Within transition-state theory on ωB97M-V//r2SCAN+rVV10, H2 adsorbed on a full inhibitor layer of hexamethyldisilazane (bound by SiMe3(NHSiMe3) + H* → SiC3H9* + SiC3H11N; 0.7 per nm²) on methylated amorphous SiO2 (a model of SiOCH), with 2.8 Si-CH3 and 1.4 OH per nm² (1.45 nm² cell, gas at 10 Pa) (remark: r2SCAN+rVV10 missed its lab check on layers' densities and losses; one patch of a glass that a learned potential made; the slab may have a lower form) is found to have a log10 θeq of the intact molecule at 250 °C, neglecting reactions of -7.7.